Computed values

[transition-state theory on r2SCAN+rVV10] clean Cu(111), tricarbonyl(trimethylenemethane)ruthenium adsorbed on a full inhibitor layer of 1-hexene (bound by BuCHCH2 → C6H11* + ½ H2; 2.7 per nm²), less one molecule per cell,, 1.48 nm² cell (remark: not checked against measurements; the inhibitors move aside, over an unknown barrier; with estimated vibrations): Arrhenius activation energy for molecular desorption (250 °C) = 1.08 eV, log10(ν_des / s⁻¹) for desorption of the intact molecule at 250 °C = 18.1, log10 of the rate constant for non-dissociative desorption in s⁻¹ at 150 °C = 5.2, log10 of the rate constant for non-dissociative desorption in s⁻¹ at 250 °C = 7.7, log10 of the rate constant for non-dissociative desorption in s⁻¹ at 350 °C = 9.3
[transition-state theory on optB88-vdW//r2SCAN+rVV10] (101) surface of α-cristobalite SiO2 at a coverage of 4.9 NH2 nm⁻², bis(cyclopentadienyl)ruthenium adsorbed, 1.63 nm² cell (remark: not checked against measurements; the slab has a lower form; the surface is metastable, as it has a lower form): Arrhenius activation energy for molecular desorption (250 °C) = 0.80 eV, log10 of the rate constant for non-dissociative desorption in s⁻¹ at 150 °C = 6.8, log10 of the rate constant for non-dissociative desorption in s⁻¹ at 250 °C = 8.7, log10 of the rate constant for non-dissociative desorption in s⁻¹ at 350 °C = 9.9, log10 of the rate constant for non-dissociative desorption in s⁻¹ at 450 °C = 10.8
[transition-state theory on ωB97M-V//r2SCAN+rVV10] bare noncrystalline Al2O3, bis(ethylcyclopentadienyl)ruthenium adsorbed on a full inhibitor layer of aniline (bound by aniline → C6H6N* + H*; 2.7 per nm²), 1.11 nm² cell (remark: not checked against measurements; one patch of a glass that a learned potential made; with estimated vibrations): Arrhenius activation energy for molecular desorption (250 °C) = 1.44 eV, log10 of the rate constant for non-dissociative desorption in s⁻¹ at 150 °C = 1.0, log10 of the rate constant for non-dissociative desorption in s⁻¹ at 250 °C = 4.3, log10 of the rate constant for non-dissociative desorption in s⁻¹ at 350 °C = 6.6
[transition-state theory on r2SCAN+rVV10] clean W(110), HfCl4 adsorbed on a full inhibitor layer of benzenethiol (bound by PhSH → C6H5S* + ½ H2; 2.0 per nm²), 1.48 nm² cell (remark: not checked against measurements; with estimated vibrations): Arrhenius activation energy for molecular desorption (250 °C) = 0.77 eV, log10(ν_des / s⁻¹) for desorption of the intact molecule at 250 °C = 18.3, log10 of the rate constant for non-dissociative desorption in s⁻¹ at 150 °C = 9.1, log10 of the rate constant for non-dissociative desorption in s⁻¹ at 250 °C = 10.9, log10 of the rate constant for non-dissociative desorption in s⁻¹ at 350 °C = 12.1